Simulation summary

[HSE06+D3] InAl3S4 in P63mc, +3% biaxial strain in the (0001) plane, other dimensions held (remark: doubtful: two programs disagree under rev-vdW-DF2): energy relative to the unstrained cell = 16.21 meV/atom
[GGA-PBEsol] LiRb2AsF6 in Fm-3m, #225, uniaxial strain ε = -2.4% along [001]: energy relative to the unstrained cell = 0.934 meV/atom, uniaxial stress, positive in tension = -0.893 GPa
[PET-MAD-S 1.6 (machine-learned potential)] AgCa2LiCl6 in R3, #146, (0001) biaxial strain, ε = +1%: energy relative to the unstrained cell = 0.729 meV/atom, mean in-plane stress, positive in tension = 0.447 GPa
[optPBE-vdW] PbSn2S3 in P-3m1, -0.75% uniaxial strain along [1-100]: energy relative to the unstrained cell = 0.302 meV/atom, uniaxial stress, positive in tension = -0.453 GPa
[MACE-MPA-0 (machine-learned potential)] tetragonal CuSrO2, (100) biaxial strain, ε_∥ = -3.6%, ε_⊥ = 0: energy relative to the unstrained cell = 30.37 meV/atom, mean in-plane stress, positive in tension = -11.18 GPa
[DFT-LDA] In5Cu in P4/mmm, #123, (100) biaxial strain, ε = -4.5% (remark: doubtful): energy relative to the unstrained cell = 17.00 meV/atom
[GGA-PBEsol] AuZnRbTe2 in Cmme, #67, (010) biaxial strain, ε = -2.4%: energy relative to the unstrained cell = 3.918 meV/atom, mean in-plane stress, positive in tension = -0.807 GPa
[PET-MAD-S 1.6 (machine-learned potential)] blue gold (In2Au), sheared by +3.6% between the [001] and [110] axes: energy relative to the unstrained cell = 1.590 meV/atom, shear stress = 0.605 GPa